Within DFT (LDA), Ir substituting for Sn in pyrite-type SnO2 (Pa-3) (1 in 8) (remark: doubtful: it includes the strain energy of another functional's geometry) is found to have a substitutional energy of 3.40 eV.
Within MACE-MPA-0 (machine-learned potential), Se substituting for Cl (Se$_{\mathrm{Cl}}$) (site 1 of 2) in KNa$_2$YCl$_6$ (R3, rhombohedral) (1 out of 18) is found to have a substitutional energy of 2.37 eV.
Ag substituting for In (Ag$_{\mathrm{In}}$) in rock-salt indium phosphide (Fm-3m, cubic) (1 out of 16) was studied in PET-MAD-S 1.6 (machine-learned potential), where its substitutional energy equals 1.31 eV.
Cu substituting for Al (Cu$_{\mathrm{Al}}$) in FeSi-type PtAl (1 out of 16) was studied in DFT-r2SCAN, where its substitutional energy equals 2.14 eV.